EuBiO4 (P2/c, #13), U: 5, valence: 3 | r2SCAN+U, with Eu³⁺ and U = 5 eV | position of the highest occupied 4f level (r2SCAN+U) -3.4 eV | lowest-lying empty 4f level position calculated with r2SCAN + Hubbard U 2.5 eV
Eu2NBr (P63/mmc), U: 5, valence: 2 | r2SCAN+U, with Eu²⁺ and U = 5 eV | position of the highest occupied 4f level (r2SCAN+U) 0.6 eV | lowest-lying empty 4f level position calculated with r2SCAN + Hubbard U 10.7 eV
hexagonal Eu2O3, U: 5, valence: 3 | r2SCAN+U, with Eu³⁺ and U = 5 eV | position of the highest occupied 4f level (r2SCAN+U) -3.7 eV | lowest-lying empty 4f level position calculated with r2SCAN + Hubbard U 2.1 eV
EuAsO4 (I41/amd, #141), U: 5, valence: 3 | r2SCAN+U, with Eu³⁺ and U = 5 eV | position of the highest occupied 4f level (r2SCAN+U) -3.4 eV | lowest-lying empty 4f level position calculated with r2SCAN + Hubbard U 2.4 eV
perovskite LiEuH3, U: 5, valence: 2 | r2SCAN+U, with Eu²⁺ and U = 5 eV | position of the highest occupied 4f level (r2SCAN+U) -1.4 eV | lowest-lying empty 4f level position calculated with r2SCAN + Hubbard U 8.8 eV